Computed values

the (110) Rh₃Ni surface [Pmmm] (4.3-Å-thick slab) was studied in DFT-PBEsol (remark: doubtful), where its magnetic moment equals 0.24 μB per atom.
Within HISS, a (112̄0) slab of FrCrSe₂ (approximately 8 Å thick, indexed in the ordered unit cell, with Na on the outermost Fr sites) is found to have a magnetic moment of 0.75 μB per atom.
VFe8Pd3 [Pmmm] was studied in DFT-PBEsol (remark: doubtful), where its magnetic moment equals 1.58 μB per atom.
Within WC, the (100) Hf₂TiCrN₄ surface [I4̄m2] (10.9-Å-thick slab) is found to have a magnetic moment of 0.35 μB per atom.
Within DFT-PBEsol, the (101) VIr₂ surface [I4₁/amd] (11.2-Å-thick slab) is found to have a magnetic moment of 0.03 μB per atom.
Within DFT-r2SCAN, BaSr₂Mn₂Si₄O₁₄ [C2] is found to have a magnetic moment of 0.35 μB per atom.
Within DFT-r2SCAN, Mn₂Co [I4₁/amd] (remark: not the ground state; doubtful: it relaxed to a cell whose proportions differ from the given one's by over 8%) is found to have a magnetic moment of 3.16 μB per atom.
Within HSEsol, FePt₄Ni₃ [I4/mmm] is found to have a magnetic moment of 1.04 μB per atom.
The (11-20) surface of UCuGe [P-6m2] (4.1 Å film) was studied in DFT-HSE06, where its magnetic moment equals 1.23 μB per atom.
Within HLE17, SrVCoP₂ [I4̄m2] is found to have a magnetic moment of 0.51 μB per atom.
Within optPBE-vdW, Cs₂KMoBr₃Cl₃ [Fmm2] is found to have a magnetic moment of 0.30 μB per atom.
Within PBEsol+SOC, the (11-20) surface of NaTbS2 [R-3m] (4.0 Å film) is found to have a magnetic moment of 1.48 μB per atom.
The (11-20) surface of AgCuF6 [R-3] (5.2 Å film) was studied in HISS, where its magnetic moment equals 0.00 μB per atom.
Within optB86b-vdW, MoVSe₂Te₂ [Pm] is found to have a magnetic moment of 0.09 μB per atom.
Within DFT-r2SCAN, a (101̄1) slab of Fe₃Ga₂ (thickness ≈ 8 Å, Ru substituted for the outermost Fe) is found to have a magnetic moment of 1.29 μB per atom.
the (110) Ni₂AuCu surface [P4mm] (7.7-Å-thick slab) was studied in HSEsol, where its magnetic moment equals 0.45 μB per atom.
Co4PdPt2Mn2 [C2/m] was studied in DFT-HSE06, where its magnetic moment equals 1.87 μB per atom.
the (010) Rb₂P₂MnS₆ surface [P2₁/c] (18.3-Å-thick slab) was studied in DFT-PBEsol, where its magnetic moment equals 0.45 μB per atom.
Within DFT-PBEsol, the (110) surface of Hf4MnFe3 [P4/mmm] (4.4 Å film) is found to have a magnetic moment of 0.51 μB per atom.
Within DFT-r2SCAN, AlIrCo₄ [F4̄3m] is found to have a magnetic moment of 1.30 μB per atom.
Within N12, U₂Ir₂Sn [P4/mbm] is found to have a magnetic moment of 0.42 μB per atom.
Within DFT (LDA), the (100) CrSi surface [P4/nmm] (10.5-Å-thick slab) is found to have a magnetic moment of 0.31 μB per atom.
Within DFT-HSE06, the (101) FePt₄Pd surface [P4/mmm] (10.6-Å-thick slab) is found to have a magnetic moment of 0.89 μB per atom.
Mn₄Co₆SiGe [Amm2] was studied in DFT-r2SCAN, where its magnetic moment equals 1.54 μB per atom.